First-principles data

1. BiSbSeTe2 [#166], free-standing 2D crystal, 1L: rev-vdW-DF2 (remark: doubtful) electron affinity (EA) 4.61 eV
2. keatite (SiO2), Al replacing Si (site 1 of 2), site fraction 1/12: SevenNet-l3i5 (machine-learned potential) ΔE_sub 1.95 eV
3. Zn3CdSe2Te2 [#156], (11-20) surface plane, film 8.4 angstroms in thickness: HISS theoretical minimum vertical band gap 2.867 eV
4. ZnPt5Rh4 [#123], (110) surface plane, film 7.7 angstroms in thickness: r2SCAN surface energy σ 2.23 J m-2
5. La8CdMg5Ge2 [#139]: PBEsol E_f -0.30 eV atom⁻¹
6. Sc2SiS [#63], As replacing Si, site fraction 1/8: MS-B86bl (remark: doubtful: it includes the strain energy of another functional's geometry) ΔE_sub -0.39 eV
7. NbTi5C3N3 [#156], neutral Ti on the Nb site, vs. pure elements, 48 atoms/cell: HSE06 (remark: doubtful: it includes the strain energy of another functional's geometry) defect formation enthalpy ΔHf -1.16 eV
8. GaIn3P2Sb2 [#160], (11-20) surface plane, film 6.5 angstroms in thickness: r2SCAN theoretical minimum vertical band gap 0.833 eV
9. SnPb2Se2Te [#156], Sb replacing Sn, site fraction 1/4: HSE06 theoretical largest spacing between adjacent energy levels near the Fermi level 0.443 eV, theoretical energy gap between occupied and unoccupied states 0.000 eV
10. Pt2Mo5Ti [#115]: r2SCAN cell parameter a 4.988 angstrom, unit cell dimension c 4.995 angstrom
11. Zn3Au2Sc2 [#12], (100) surface plane, film 13.2 angstroms in thickness: HSE06 average DOS within approximately ±0.2 eV of the Fermi level 0.418 states/eV per atom
12. Zr2Hf3S8Te2 [#8], free-standing 2D crystal, 1L: vdW-DF-C09 (remark: doubtful: the gap is so narrow that the bands may be crossed or inverted) theoretical minimum vertical band gap 0.144 eV
13. Pd5Mo [#189], (10-10) surface plane, film 12.4 angstroms in thickness: N12 average DOS within approximately ±0.2 eV of the Fermi level 1.020 states/eV per atom
14. Ti5Ba2O9 [#123], neutral O-site vacancy (site 1 of 4), supercell of 32 atoms: r2SCAN average DOS within approximately ±0.4 eV of the Fermi level 0.436 states/eV per atom
15. SiTeS [#5]: rev-vdW-DF2 (remark: doubtful: the cell and its end members may not have kept one structure) mixing energy relative to SiS2 and SiTe2 in the Ibam structure 34.01 meV/atom
16. Bi3Sc9CN2 [#164]: TM average DOS within approximately ±0.4 eV of the Fermi level 0.811 states/eV per atom
17. Pb8S3SeTe4 [#166], neutral Se on the Pb site (next to 3 S and 3 Te), supercell of 32 atoms: DD-RSH-CAM+SOC theoretical largest spacing between adjacent energy levels near the Fermi level 0.347 eV, theoretical energy gap between occupied and unoccupied states 0.347 eV
18. AlInHf4N2 [#38]: PET-MAD-S 1.6 (machine-learned potential) volume 16.3 Å³/atom
19. SnBaS3 [#62], (010) surface plane, film 5.9 angstroms in thickness: HSE06 valence band maximum below the vacuum level 6.24 eV
20. Al4Ru5Mn [#123], (110) surface plane, film 6.3 angstroms in thickness: r2SCAN work function φ 4.77 eV
21. VMn2Al5 [I4/mmm], neutral Al vacancy (next to 8 Al and 4 V), 32-atom cell: SOGGA average DOS within approximately ±0.4 eV of the Fermi level 0.546 states/eV per atom, DOS spin polarization near EF -26.94 %, total spin moment per cell 18.76 μB, highest spin moment of any atom 2.418 μB
22. Rh4Co4W [#8]: HSE06 theoretical bandgap energy 0.00 eV
23. In2Hf6N [#225], neutral In-site vacancy, vs. pure elements, 36 atoms/cell: r2SCAN+D3(BJ) defect formation enthalpy ΔHf 4.48 eV
24. Ti2TaO6 [#162]: PBEsol elastic stiffness c13 181.1 GPa, elastic stiffness c33 329.3 GPa, elastic stiffness c44 117.4 GPa, highest spin moment of any atom 0.169 μB, Hill-averaged Poisson ratio 0.306, polycrystalline P-wave velocity 7.749 km/s